First-principles data

r2SCAN with semicore states predicts that an O atom (bonded to 1 In, 1 Ga and 1 Zn at 1.84 to 2.05 Å) (the lower in coupling of 2 such) in low-density amorphous InGaZnO₄ (4.75 g/cm³) (defect-free, quenched sample 5) (remark: such values missed their lab check; a learned potential made the glass) has a ¹⁷O quadrupole coupling C_Q (eQV_zz/h) of 4.47 MHz.